First-principles data

PBE run on Sr2HfTiO6 (Fm-3m), +0.8% biaxial strain in the (111) plane (remark: doubtful) finished: direction-averaged hole mass mh (harmonic mean) = 1.252 m₀